Computed values

With harmonic transition-state theory on RPBE//rev-vdW-DF2, we obtain for the reaction W(CH3)* → W* + CH3* on Si-terminated tetragonal WSi2(112) precovered with 4.8 CH per nm² (supercell area of 1.24 nm²) (remark: the layer rearranges into a higher form than its reference, and a lower one may exist; the surface itself rearranges; only an estimate, as no saddle converged) a lg(k_rev/s⁻¹) at 300 °C, site-normalised, unit coverages of -2.7.
Calculations on an O atom (bonded to 3 Ga; 2.88 Å from the defect) (the lower in coupling of 2 such) at an O vacancy holding one H (charge -1; as H on metal; the missing O was bonded to 3 Ga; nearest metals Ga at 1.6 Å, Ga at 1.9 Å, Ga at 2.1 Å, Ga at 3.2 Å and Ga at 3.4 Å) in amorphous Ga₂O₃ with r²SCAN (remark: such values missed their lab check; a learned potential made the glass; metals trap two of the electrons) yield a ¹⁷O quadrupolar coupling constant C_Q of 5.50 MHz and a quadrupolar asymmetry parameter ηQ of 0.21.
Calculations on V on Mg's site in MgO (Fm-3m) (charge +1, 2 unpaired electrons, no free-carrier scattering) with r2SCAN + T-matrix and Boltzmann transport (remark: this method missed its lab check on dopants that give free carriers; the defect's scattering is probably a little low; leaves out scattering by the defect's spin or reorientation) yield a critical defect density nc for a 10% loss of lattice thermal conductivity (LTC) at 300 K of 9.3e+19 cm^-3.
Calculations on the reaction Co(C5H5)(CO)* → Co(C5H5)* + CO* (further dissociation; following CoCp(CO)2 → Co(C5H5)(CO)* + CO*; the grafted Co is bonded to three Cu of the surface) on bare Cu(111) facet (0.88 nm² supercell) with RPBE//r2SCAN+rVV10 (remark: not checked against measurements) yield a barrier height of 1.06 eV and an activation energy for the back reaction of 0.31 eV.
With HSE, we obtain for Zn at the Al position neighboring Zn at the Al position (Zn_Al–Zn_Al) in wurtzite aluminum nitride (P6₃mc, no. 186) (charge -1, spin 1/2, about Cs symmetry, nucleus: N with 4 Al at 1.88 to 1.90 Å, 2.95 Å from the atom with the most spin, mean of 2 alike) a ¹⁴N isotropic hyperfine coupling constant of 0.90 MHz, a ¹⁴N dipolar HFCC A_dip (A∥ = A_iso + 2A_dip) of 1.13 MHz, an e²Qq/h (¹⁴N) of 0.11 MHz, an electric field gradient asymmetry parameter of 0.41, a Voronoi spin population of the atom of 0.018 electrons and a site-projected net spin of s character (PAW sphere) of 0.001 electrons.
Calculations on an O atom (bonded to 2 Hf at 2.12 to 2.20 Å and 2 Zr at 2.18 to 2.31 Å; 3.3 Å from the defect's centre; 3.6 Å into the orthorhombic Hf0.5Zr0.5O2 from the electrode's outer plane that the polarization points towards) at interstitial F (1.1 Å outside the electrode's outer plane that the polarization points towards) in a stack of TiN(111)–Hf₀.₅Zr₀.₅O₂–TiN(111) sandwich structure with Hf₀.₅Zr₀.₅O₂ in the orthorhombic phase with r²SCAN (remark: one small model of the interface; the stack's own moments are left out) yield a ground-state atoms-in-molecules (AIM) charge on O of -1.36 e.
Calculations on a C atom (bonded to 2 H and 2 C; one of 2 alike) of intact adsorbed butanal on hydroxylated monoclinic HfO₂ (1̄11) facet with 2.3 terminal OH and 2.3 μ-OH groups per nm² (coverage 0.76 × 10¹⁴ cm⁻²) with r2SCAN ΔSCF on r2SCAN+rVV10 geometries (remark: not checked against measurements; a bond of the surface opens) yield a core-level C 1s binding-energy shift (relative to C bonded to 2 H and 2 C in gaseous butanal, a mean over 2 such atoms) of -1.32 eV, an initial-state part of the C 1s shift (relative to C bonded to 2 H and 2 C in gaseous butanal, a mean over 2 such atoms) of -0.28 eV and a final-state (screening) part of the C 1s shift (relative to C bonded to 2 H and 2 C in gaseous butanal, a mean over 2 such atoms) of -1.04 eV.
With rev-vdW-DF2//r2SCAN+rVV10, we obtain for EtOH adsorbed on Ge(111), with one Cl on each top Ge atom (coverage 0.80 per nm², intact) (remark: not checked against measurements) a ΔE_ads (negative means binding) of -0.22 eV.
Calculations on the ligand transfer F* + GeCl4 → Cl* + GeFCl3, which hands Cl to a top Ga atom (originally bonded to 5 F) on (011̄2) GaF₃ at the fivefold site (2.01 nm² supercell) with RPBE//r2SCAN+rVV10 (remark: r2SCAN+rVV10 missed its lab check on barriers) yield a forward activation barrier starting from the adsorbed reactant of 0.69 eV, an energy of the TS referenced to the separated reactants of 1.11 eV and a barrier for the reverse step, starting from the adsorbed products of 0.28 eV.
Calculations on a Zn atom (neighbours O at 1.92, 1.97 and 2.14 Å; H at 1.61 Å; nearest metal Ga at 2.97 Å; 1.61 Å from the defect) at an O vacancy holding one H (charge -1; as H on metal; the missing O was bonded to 1 In, 1 Ga and 1 Zn; nearest metals Ga at 1.5 Å, Zn at 1.9 Å, In at 2.0 Å, Zn at 3.4 Å and Zn at 3.7 Å) in amorphous multicomponent oxide with In, Ga and Zn cations in a mole ratio of 2:1:2 with r²SCAN (remark: such values missed their lab check; a learned potential made the glass; it may ionize in a larger cell; metals trap two of the electrons, and in HSE06 such forms are almost never as stable as charge +1) yield a ⁶⁷Zn C_Q of 28.1 MHz and a quadrupolar asymmetry parameter ηQ of 0.35.
With HSE06 on r2SCAN geometries, we obtain for an O atom (bonded to 4 In; 3.55 Å from the defect) (the lower in coupling of 2 such) at interstitial H (charge +1; as a hydroxyl; nearest metals In at 2.4 Å, In at 2.4 Å, In at 2.8 Å, In at 2.9 Å and In at 2.9 Å) in amorphous InGaO_x (In/Ga = 3/1) (remark: such values missed their lab check; a learned potential made the glass) a ¹⁷O quadrupolar coupling constant C_Q of -1.79 MHz.
Calculations on solid C6H18Cl2NSbSi2 (SMILES C[Si](C)(C)[N]([Sb]([Cl])[Cl])[Si](C)(C)C) (P1̄ molecular crystal with 4 formula units in the primitive unit cell) with r2SCAN+rVV10//rev-vdW-DF2 (remark: the same calculation in rev-vdW-DF2 missed its lab check on differences between like compounds) yield a sublimation energy excluding zero-point and thermal contributions of 103.3 kJ/mol and a ΔH_sub(298 K) estimated as ΔE_static − 2RT of 98.3 kJ/mol.
Calculations on the Mo monomer on Al(111) with a quarter of the first-layer atoms replaced by Ru with transition-state theory on r2SCAN+rVV10 (remark: not checked against measurements; the adatom is metastable, as it's lower once it enters or rearranges the surface; the adatom is partly embedded, or the surface buckles under it; functionals disagree on its spin; the added element's arrangement is assumed) yield a rate constant k_hop(25 °C) per path, easiest direction of 3.2e-20 s⁻¹, a rate constant k_hop(100 °C) per path, easiest direction of 1e-13 s⁻¹, a rate constant k_hop(250 °C) per path, easiest direction of 2.8e-06 s⁻¹ and a rate constant k_hop(400 °C) per path, easiest direction of 0.037 s⁻¹.
With LAK on r2SCAN geometries, we obtain for bulk ZnO (P63mc) in which hafnium occupies 6.25% of the zinc positions (impurity density 2.6×10²¹ cm⁻³) (periodically repeated neutral impurity with 3m point symmetry, at the pure host's r2SCAN lattice constants, SOC not included) (remark: not checked against measurements; another form is close in energy, and other methods may prefer it) a Fermi energy measured from the bottom of the conduction band for rigid filling of the undoped host bands with as many electrons of 2.376 eV and a rigid-band DOS at EF of the host at the same n-type carrier concentration of 5e+21 per eV per cm³.
Calculations on As at the Si position neighboring Cl at the C position (As_Si–Cl_C) in 4H-silicon carbide (4H polytype, 0 charge state, Si site with 4 C neighbors at 1.89–1.90 Å and C site with 4 Si neighbors at 1.88–1.90 Å) with r²SCAN (remark: such values missed their lab check; the frozen core may make Si's shifts 10 to 20% too large) yield an average change in silicon 2p binding energy from its perfect-crystal value for 2 atoms 2.9 Å from the defect center (initial-state approximation) of 0.96 eV, a defect-induced change in the 2p binding energy of one silicon atom 3.3 Å from the center of the defect (initial-state model, relative to the perfect crystal) of -0.61 eV and an average change in silicon 2p binding energy from its perfect-crystal value for 3 atoms 3.6 Å from the defect center (initial-state approximation) of 0.12 eV.
Calculations on the band of the umbrella of CH3 bonded to N (mixed with the antisymmetric deformation of CH3 bonded to Si; 2 modes per cell) at the reacting site after the step SiMe3(NMe2) → SiMe3* + NMe2* on uncovered InAs(110) (1.6 nm² surface cell) with r2SCAN+rVV10 (remark: the product may have lower forms) yield a relative contribution of the named vibration to the band of 78 %.